DFT results

compound  space group  system  method  remark  result
ZnInGaO4  R3m  Nb on Zn's site, in the growth that favours it most, with chemical potentials relative to the elements of -2.75 eV for Nb and -0.21 eV for Zn  r²SCAN with HSE06 band edges  an unsure finite-size correction; not checked against measurements  formation energy (charge +3, Fermi level at VBM) -7.26 eV; formation energy for E_F in the middle of the band gap -2.72 eV
Q³ α-cristobalite SiO2(101) surface (4.9 SiOH nm⁻²)  -  band of the bend of OH bonded to Si (the 2nd highest in wavenumber of 3 such; one mode per cell) at the reacting site after the step O-SiH2I* + H2O → O-SiH2(OH)* + HI (earlier: SiH2I2 binds at O-H and loses I as HI), 1.6 nm² cell  rev-vdW-DF2  such values missed their lab check in r2SCAN+rVV10; the product may have lower forms  harmonic vibrational frequency 1021 cm^-1
Ru(CH2CHCHCH2)(PhEt) adsorbed on Ru(10-15)  -  PhEt: ethylbenzene  RPBE//rev-vdW-DF2  the same calculation in rev-vdW-DF2 missed its lab check on binding energies  ΔG of adsorption at 200 °C and a pressure of 10 Pa, harmonic adsorbate model -0.53 eV; ΔG of adsorption at 300 °C and a pressure of 10 Pa, harmonic adsorbate model -0.25 eV; ΔG of adsorption at 400 °C and a pressure of 10 Pa, harmonic adsorbate model 0.02 eV
clean m-HfO2(-111)  -  surface O atom (bonded to H and 2 Hf; donating an H bond to O; 0.1 Å above the adsorbate-free surface's top heavy atom) beside reacted H2O (split into OH (on Hf) and H (on O)), coverage 0.76 per nm²  r²SCAN on r²SCAN+rVV10 geometries  other products may be lower  ground-state partial charge on O from Bader analysis -1.36 e; atoms-in-molecules (AIM) charge on O with the core vacancy present and its charge counted -0.83 e